transition state for O diffusion into Al/Ru-terminated RuAl(110), 4 O adatoms per cell (5.3 per nm²), the least tightly bound one between its lowest-energy adsorbed and absorbed (up to 2.15 Å deep) states, the rest staying on the surface
functional: rev-vdW-DF2
vertical offset of O above the highest atoms of the clean substrate: -0.34 Å
nearest O–Al separation: 1.82 Å
nearest O–Ru separation: 2.05 Å
distance from O to its nearest O neighbor in the adlayer: 2.65 Å
Bader charge on O: -1.37 e